Simulation summary

crystal	system	method	remark	initial-state O 1s core-level shift (CLS) from the mean O binding energy in the defect-free film [eV]	initial-state ΔBE(O 1s) vs. the same atom without the defect [eV]
InGaZnO4 quenched into the amorphous state at 270 K ps⁻¹	O atom (neighbours Ga at 1.83 Å (which has 4 O), In at 2.10 Å (4 O), In at 2.19 Å (4 O); 2.53 Å from the defect) at interstitial H (charge -1; as H on metal; nearest metals Ga at 1.7 Å, In at 2.0 Å, In at 2.7 Å, Ga at 3.1 Å and Ga at 3.1 Å)	r²SCAN	not checked against measurements; a learned potential made the glass; usually not the lowest form at this charge; without the cell's charged background, about 0.2 eV higher per unit of positive charge; with the core hole its sign may differ	0.04	-0.44